Computed values

rev-vdW-DF2//r²SCAN+rVV10 run on trimethyl(pyrrolidino)silane adsorbed on α-cristobalite SiO2(101) with 2.4 OSiMe3 and 2.4 OH per nm², molecularly adsorbed at 0.61 per nm² (remark: not checked against measurements; distant slab atoms move, so it may depend on the cell's size; one of several forms of this termination) finished: adsorption energy (negative if bound) = -0.57 eV